Computed values

Q: What does r²SCAN give for wurtzite BeO in P63mc?
A: The bulk modulus is 225 GPa.
Measurements on it find a bulk modulus of 220.1 GPa (adiabatic).

Task: estimate the r²SCAN result for Pb<sub>2</sub>WO<sub>5</sub> in C2/m.
Answer: bulk modulus 35 GPa

Q: What does LDA give for W<sub>3</sub>B<sub>2</sub> in P4/mbm?
A: The bulk modulus is 365 GPa.

Task: estimate the r²SCAN result for Mn2Co2GeSi in Pmc21.
Answer: bulk modulus 164 GPa

Q: What does r2SCAN+rVV10 give for elpasolite Cs<sub>2</sub>NaYBr<sub>6</sub>?
A: The bulk modulus is 21 GPa.

Q: What does r²SCAN give for Ca3Al2Si3O12 in Ia-3d?
A: The bulk modulus is 171 GPa.
As measured, it has a bulk modulus of 166.6 GPa (grossular garnet, 300 K, isothermal).

Q: What does r2SCAN+rVV10 give for olivine-type Mg<sub>2</sub>SiS<sub>4</sub> in Pnma?
A: The bulk modulus is 62 GPa.

Task: estimate the r²SCAN result for CuGa<sub>2</sub>AsS<sub>2</sub> in I-4m2.
Answer: bulk modulus 80 GPa